Within DFT-r2SCAN, the (103) surface of Y-Ag-Au compound Y3Ag2Au (No. 123) (terminated by Y3Ag2Au over Y3Ag2Au) is found to have a displacement of surface yttrium atoms away from the middle of the slab of 0.01 angstrom and a displacement of surface gold atoms away from the middle of the slab of -0.36 angstrom.
the (001) 6-MnP4 surface (terminated by P over P and Mn) was studied in DFT-r2SCAN, where its displacement of surface phosphorus atoms away from the middle of the slab equals -0.06 angstrom.